Computed values

* rutile SnO₂ [P4₂/mnm], V_Sn, charge -2, spin 1, about Ci symmetry, nucleus: Sn with 6 O at 2.02 to 2.08 Å, 2.07 Å from the atom with the most spin, mean of 2 alike: DFT-HSE06 (remark: this charge is never the stable one; the isotropic part lacks core polarization) principal ¹¹⁹Sn hyperfine coupling constant of smallest magnitude 113 MHz, intermediate-magnitude principal component of the tin-119 hyperfine interaction 117 MHz, tin-119 hyperfine tensor eigenvalue with the largest absolute value 123 MHz